Task: estimate the r²SCAN+D3(BJ)-ATM result for Cd3ZnS2Se2 (R3m).
Answer: formation energy per atom -0.8 eV atom⁻¹

Q: What does MACE-MPA-0 (machine-learned potential) give for CaRhMnSi2 (I-4m2, No. 119)?
A: The formation energy per atom is -0.7 eV atom⁻¹.

Q: What does DFT (LDA) give for MgAs2O6 (C2/m, No. 12)?
A: The formation energy per atom is -1.6 eV atom⁻¹.

Q: What does DFT (r2SCAN) give for RbAgZnS2 (C2/c)?
A: The formation energy per atom is -0.9 eV atom⁻¹.

Task: estimate the DFT (PBEsol) result for Ge2Si5C (Cmm2).
Answer: formation energy per atom 0.2 eV atom⁻¹

Q: What does vdW-DF-cx give for HgGaSSe (R3m) (remark: doubtful: it includes the strain energy of another functional's geometry)?
A: The formation energy per atom is -0.3 eV atom⁻¹.

Task: estimate the MACE-MPA-0 (machine-learned potential) result for Sc3Sb2S (P-3m1, No. 164).
Answer: formation energy per atom -1.2 eV atom⁻¹

Task: estimate the SOGGA result for ordered CuAlTe1.5Se0.5 (C2, No. 5).
Answer: formation energy per atom -0.3 eV atom⁻¹

Task: estimate the SCAN result for GaAlSb2S6 (R3m) (remark: doubtful: it includes the strain energy of another functional's geometry).
Answer: formation energy per atom -0.5 eV atom⁻¹

Task: estimate the PET-MAD-S 1.6 (machine-learned potential) result for Mg2Ga (P-62m).
Answer: formation energy per atom -0.2 eV atom⁻¹
As measured, Mg2Ga (P-62c) has a formation enthalpy of -27.2 kJ/mol (derived from measured fusion and liquid mixing enthalpies, fusion and mixing calorimetry).

Q: What does r²SCAN+SOC give for HfPdCuSn2 (I-4m2)?
A: The formation energy per atom is -0.1 eV atom⁻¹.

Q: What does DFT (PBEsol) give for Al2In2AsBi3 (Pmm2, No. 25)?
A: The formation energy per atom is 0.0 eV atom⁻¹.

Q: What does mBEEF give for TiRhAs (F-43m)?
A: The formation energy per atom is -1.0 eV atom⁻¹.

Task: estimate the DFT (LDA) result for RbScTe2 (R-3m) (remark: doubtful: it includes the strain energy of another functional's geometry).
Answer: formation energy per atom -1.2 eV atom⁻¹

Q: What does DFT (LDA) give for Mo4C (I41/amd) (remark: doubtful: it includes the strain energy of another functional's geometry)?
A: The formation energy per atom is 0.3 eV atom⁻¹.

Task: estimate the PET-OMAD-S (machine-learned potential) result for Sc2MoAl2Ga (C2/m, No. 12).
Answer: formation energy per atom -0.4 eV atom⁻¹

Task: estimate the DFT (r2SCAN) result for TiW3Si8 (Pmmm, No. 47).
Answer: formation energy per atom -0.3 eV atom⁻¹

Task: estimate the DFT (r2SCAN) result for Al2PTaO8 (Cmmm).
Answer: formation energy per atom -2.8 eV atom⁻¹

Task: estimate the rev-vdW-DF2 result for Ba2CuAg (R3m, No. 160).
Answer: formation energy per atom -0.2 eV atom⁻¹

Q: What does MS2 give for ZrW2AlC2 (P6_3/mmc, No. 194) (remark: doubtful: it includes the strain energy of another functional's geometry)?
A: The formation energy per atom is -0.3 eV atom⁻¹.

Q: What does DFT (r2SCAN) give for Hf3VN (Pm-3m) (remark: doubtful: a missing or small moment may come from starting with too little spin, or none)?
A: The formation energy per atom is -0.7 eV atom⁻¹.

Q: What does BLYP give for Heusler VNi2Al (remark: doubtful: it includes the strain energy of another functional's geometry)?
A: The formation energy per atom is -0.4 eV atom⁻¹.

Task: estimate the DFT (r2SCAN) result for ScNiGe (Pnma, No. 62).
Answer: formation energy per atom -0.9 eV atom⁻¹

Q: What does SOGGA give for ScHfSb (P4/nmm)?
A: The formation energy per atom is -0.7 eV atom⁻¹.